Computed values

r²SCAN+rVV10 on rev-vdW-DF2 geometries gives an ordered monolayer of the phosphonic acid C12H27O3P (R-PO(OH)2 → RPO3* + H2, R = dodecyl) on clean copper (111) surface (remark: not checked against measurements; a small difference, which magnifies errors) a reaction energy per additional molecule as coverage goes from 3.64 to 4.55 nm⁻² (negative if favourable) of -3.3 eV.